transition-state theory on PBEsol with r2SCAN+rVV10's prefactor run on individual Sn atom on the (100) surface of Rh (remark: the same calculation in r2SCAN+rVV10 missed its lab check on barriers) finished: surface-diffusion hop rate per path, lowest-barrier direction, 25 °C = 0.70 s⁻¹, surface-diffusion hop rate per path, lowest-barrier direction, 100 °C = 240 s⁻¹, surface-diffusion hop rate per path, lowest-barrier direction, 250 °C = 180000 s⁻¹, surface-diffusion hop rate per path, lowest-barrier direction, 400 °C = 7.3e+06 s⁻¹
transition-state theory on RPBE with PBEsol's prefactor run on individual Y atom on the (100) surface of Pd (remark: the same calculation in r2SCAN+rVV10 missed its lab check on barriers; the program warned about an electronic state; the slab's magnetism may be an artefact) finished: surface-diffusion hop rate per path, lowest-barrier direction, 25 °C = 15 s⁻¹, surface-diffusion hop rate per path, lowest-barrier direction, 100 °C = 2700 s⁻¹, surface-diffusion hop rate per path, lowest-barrier direction, 250 °C = 960000 s⁻¹, surface-diffusion hop rate per path, lowest-barrier direction, 400 °C = 2.5e+07 s⁻¹
transition-state theory on RPBE with r2SCAN+rVV10's prefactor run on individual Sb atom on the (100) surface of Ta (remark: the same calculation in r2SCAN+rVV10 missed its lab check on barriers) finished: surface-diffusion hop rate per path, lowest-barrier direction, 25 °C = 9.4e-18 s⁻¹, surface-diffusion hop rate per path, lowest-barrier direction, 100 °C = 8.6e-12 s⁻¹, surface-diffusion hop rate per path, lowest-barrier direction, 250 °C = 5.4e-05 s⁻¹, surface-diffusion hop rate per path, lowest-barrier direction, 400 °C = 0.32 s⁻¹
transition-state theory on rev-vdW-DF2 with r2SCAN+rVV10's prefactor run on Ge adatom on bare TiC(100) (remark: the same calculation in r2SCAN+rVV10 missed its lab check on barriers; only a scale, as the barrier is under 3 kT) finished: surface-diffusion hop rate per path, lowest-barrier direction, 400 °C = 1.2e+11 s⁻¹
transition-state theory on RPBE with r2SCAN+rVV10's prefactor run on individual Hf atom on the (0001) surface of Re (remark: the same calculation in r2SCAN+rVV10 missed its lab check on barriers) finished: surface-diffusion hop rate per path, lowest-barrier direction, 25 °C = 7.8e+07 s⁻¹, surface-diffusion hop rate per path, lowest-barrier direction, 100 °C = 5.7e+08 s⁻¹, surface-diffusion hop rate per path, lowest-barrier direction, 250 °C = 5.5e+09 s⁻¹, surface-diffusion hop rate per path, lowest-barrier direction, 400 °C = 1.9e+10 s⁻¹
transition-state theory on r2SCAN+rVV10 run on a single Pd adatom on Cu(110) (remark: this method missed its lab check on barriers) finished: surface-diffusion hop rate per path, lowest-barrier direction, 25 °C = 800000 s⁻¹, surface-diffusion hop rate per path, lowest-barrier direction, 100 °C = 1.6e+07 s⁻¹, surface-diffusion hop rate per path, lowest-barrier direction, 250 °C = 4.6e+08 s⁻¹, surface-diffusion hop rate per path, lowest-barrier direction, 400 °C = 3e+09 s⁻¹
transition-state theory on RPBE with PBEsol's prefactor run on individual W atom on the (0001) surface of Ti (remark: the same calculation in r2SCAN+rVV10 missed its lab check on barriers; functionals disagree on its spin) finished: surface-diffusion hop rate per path, lowest-barrier direction, 25 °C = 3.7e+09 s⁻¹, surface-diffusion hop rate per path, lowest-barrier direction, 100 °C = 1.2e+10 s⁻¹, surface-diffusion hop rate per path, lowest-barrier direction, 250 °C = 4.9e+10 s⁻¹
transition-state theory on RPBE run on a single Os adatom on Ni(100) (remark: the same calculation in r2SCAN+rVV10 missed its lab check on barriers) finished: surface-diffusion hop rate per path, lowest-barrier direction, 25 °C = 5.7e-07 s⁻¹, surface-diffusion hop rate per path, lowest-barrier direction, 100 °C = 0.0032 s⁻¹, surface-diffusion hop rate per path, lowest-barrier direction, 250 °C = 60 s⁻¹, surface-diffusion hop rate per path, lowest-barrier direction, 400 °C = 14000 s⁻¹
transition-state theory on PBEsol with r2SCAN+rVV10's prefactor run on a single Zn adatom on monolayer WSe2 (remark: the same calculation in r2SCAN+rVV10 missed its lab check on barriers; only a scale, as the barrier is under 3 kT) finished: surface-diffusion hop rate per path, lowest-barrier direction, 25 °C = 1.3e+11 s⁻¹, surface-diffusion hop rate per path, lowest-barrier direction, 100 °C = 1.7e+11 s⁻¹, surface-diffusion hop rate per path, lowest-barrier direction, 250 °C = 2.5e+11 s⁻¹, surface-diffusion hop rate per path, lowest-barrier direction, 400 °C = 3e+11 s⁻¹
transition-state theory on PBEsol run on individual Mg atom on the (0001) surface of Hf (remark: the same calculation in r2SCAN+rVV10 missed its lab check on barriers) finished: surface-diffusion hop rate per path, lowest-barrier direction, 25 °C = 8.2e+10 s⁻¹
transition-state theory on rev-vdW-DF2 run on one gallium atom adsorbed on the bare (001) face of β-phase Mo2N (remark: the same calculation in r2SCAN+rVV10 missed its lab check on barriers) finished: surface-diffusion hop rate per path, lowest-barrier direction, 25 °C = 0.79 s⁻¹, surface-diffusion hop rate per path, lowest-barrier direction, 100 °C = 300 s⁻¹, surface-diffusion hop rate per path, lowest-barrier direction, 250 °C = 260000 s⁻¹, surface-diffusion hop rate per path, lowest-barrier direction, 400 °C = 1.1e+07 s⁻¹
transition-state theory on r2SCAN+rVV10 run on isolated Ag adatom on strained Pt(111) (in-plane εxx = εyy = −3%) (remark: not checked against measurements; the program warned about an electronic state) finished: surface-diffusion hop rate per path, lowest-barrier direction, 25 °C = 3.5e+10 s⁻¹
transition-state theory on PBEsol with r2SCAN+rVV10's prefactor run on In on 1L 1T-PtSe2 (one adsorbed atom) (remark: the same calculation in r2SCAN+rVV10 missed its lab check on barriers) finished: surface-diffusion hop rate per path, lowest-barrier direction, 25 °C = 1.3e+09 s⁻¹, surface-diffusion hop rate per path, lowest-barrier direction, 100 °C = 5.3e+09 s⁻¹, surface-diffusion hop rate per path, lowest-barrier direction, 250 °C = 2.7e+10 s⁻¹, surface-diffusion hop rate per path, lowest-barrier direction, 400 °C = 6.7e+10 s⁻¹
transition-state theory on PBEsol with r2SCAN+rVV10's prefactor run on individual Pb atom on the (100) surface of Al (remark: the same calculation in r2SCAN+rVV10 missed its lab check on barriers) finished: surface-diffusion hop rate per path, lowest-barrier direction, 25 °C = 3800 s⁻¹, surface-diffusion hop rate per path, lowest-barrier direction, 100 °C = 200000 s⁻¹, surface-diffusion hop rate per path, lowest-barrier direction, 250 °C = 1.9e+07 s⁻¹, surface-diffusion hop rate per path, lowest-barrier direction, 400 °C = 2.3e+08 s⁻¹
transition-state theory on r2SCAN+rVV10 with PBEsol's prefactor run on individual Ta atom on the (0001) surface of Zr (remark: this method missed its lab check on barriers; the slab's magnetism may be an artefact; only a scale, as the barrier is under 3 kT) finished: surface-diffusion hop rate per path, lowest-barrier direction, 250 °C = 8.9e+10 s⁻¹, surface-diffusion hop rate per path, lowest-barrier direction, 400 °C = 1.6e+11 s⁻¹
transition-state theory on r2SCAN+rVV10 run on isolated Co adatom on a pseudomorphic Ru monolayer on Mo(110) (remark: not checked against measurements; the adatom is partly embedded, or the surface buckles under it; probably depends on the cell's size; the added element's arrangement is assumed; the prefactor is assumed, and may be tenfold off) finished: surface-diffusion hop rate per path, lowest-barrier direction, 25 °C = 7100 s⁻¹, surface-diffusion hop rate per path, lowest-barrier direction, 100 °C = 560000 s⁻¹, surface-diffusion hop rate per path, lowest-barrier direction, 250 °C = 8.7e+07 s⁻¹, surface-diffusion hop rate per path, lowest-barrier direction, 400 °C = 1.5e+09 s⁻¹